Calculated properties

LuNiIrB2 [I-4m2] by r2SCAN => total magnetic moment per atom 0.00 μB/atom
Heusler LiPd2Ga by r2SCAN, from the optical spectrum => plasma frequency ωp of the free electrons 6.98 eV
KCa7 [Fm-3m] by r2SCAN => D_calc 1.46 g/cm^3, energy relative to competing phases 94 meV/atom, E_coh 1.83 eV per atom, DOS at the Fermi level 1.33 per eV per atom
cristobalite-type BPO4 [I-4] by HSE06 => enthalpy of formation -2.42 eV per atom
Hf3Ni3Sb4 [I-43d] by r2SCAN+rVV10 => computed band gap 0.66 eV
Mg11Hg4In3 [Fm-3m] by r2SCAN => D_calc 5.58 g/cm^3, energy relative to competing phases 105 meV/atom, E_coh 1.64 eV per atom, DOS at the Fermi level 0.37 per eV per atom
BaTc4Sb12 [Im-3] by a learned potential, at 300 K with vibrations, on a structure that the potential relaxed and DFT didn't => MLIP atomic volume at 300 K with phonon contributions 24.78 Å^3/atom
MnAs2 [Pnnm], transition: Curie by PBE linear response, mean field => mean-field TC from linear-response exchange parameters 109 K
RbPd2Se3 [R-3m] by optB86b-vdW => enthalpy of formation -0.60 eV per atom
PtThSe [P4/nmm] by r2SCAN => atomic volume 23.5 Å^3/atom
TlAuHfTe3 [P21/m] by r2SCAN => enthalpy of formation -0.62 eV per atom
LiZn2InS4 [I-42m] by a calculation of effective masses (r2SCAN on HSE06's structure, without spin-orbit coupling) => avg. mh* 0.95 m₀, conduction-band density of states effective mass 0.25 m₀, effective electron mass mn* in the direction of lowest mass 0.26 m₀, m*e along the heaviest axis 0.27 m₀, interband spacing to the next-higher band at the electron band edge 1.30 eV, valence-band DOS effective mass 2.71 m₀
MgZrBr4Cl2 [C2] by r2SCAN+rVV10 with independent particles and G0W0's gap => electronic contribution to the relative permittivity at the independent-particle level 3.39, Abbe number 31.2, polarization anisotropy of the absorption onset 0.24 eV, photovoltaic efficiency limit for an absorber thickness of 500 nm 0.0 %
Ba2ScHO3 [I4mm] by r2SCAN+rVV10 => total magnetic moment per atom 0.00 μB/atom
PbLaSe [P4/nmm] by r2SCAN => total magnetic moment per atom 0.00 μB/atom
Sn5O2(PO4)2 [C2] by HSE06 => computed direct band gap 3.23 eV
NaPaO3 [R-3] by PBEsol => atomic volume 15.7 Å^3/atom
Ca3AgAl5 [P-3m1] by PBEsol => enthalpy of formation -0.35 eV per atom
TlScS2 [P6_3/mmc] by r2SCAN+rVV10 => enthalpy of formation -1.58 eV per atom
Hg3Ge3Si5O17 [C2] by r2SCAN => D_calc 4.47 g/cm^3, energy relative to competing phases 32 meV/atom, E_coh 5.23 eV per atom
KCuO [I4/mmm] by HSE06 => computed band gap 2.84 eV
TaSeS [P3m1] by LDA => total magnetic moment per atom 0.00 μB/atom
half-Heusler TiPtSn [F-43m] by r2SCAN => total magnetic moment per atom 0.00 μB/atom
Ar2Hg [P-3m1] by r2SCAN+D4 => hole effective mass in the lightest direction 0.46 m₀, energy separation between the highest and second-highest valence bands at the VBM k-point 3.00 eV
CaPtN [P42/mmc] by r2SCAN+rVV10 => D_calc 8.32 g/cm^3, energy relative to competing phases 7 meV/atom, E_coh 5.23 eV per atom, DOS at the Fermi level 0.30 per eV per atom
NdTiGe [P4/nmm] by r2SCAN (remark: 4f moments left out) => total magnetic moment per atom 0.56 μB/atom
Ca2ScNbO6 [P21/c] by r2SCAN => total (electronic + ionic) dielectric constant 36.1
alpha-alumina [R-3c] by HSE06 => computed direct band gap 8.10 eV [measured: band gap = 8.8 eV (α, direct)]
InAlWO6 [P4_2nm] by HSE06 => atomic volume 10.8 Å^3/atom
magnesium carbonate [R32] by HSE06 => computed band gap 7.01 eV
K6BaS4 [P4_2/nmc], gap: HSE06, wavelength: 589, thickness: 500 by r2SCAN => computed Kane energy parameter of the lowest vertical band-to-band transition 0.00 eV
Na23Ba6B30 [Pmmm] by r2SCAN => atomic volume 22.6 Å^3/atom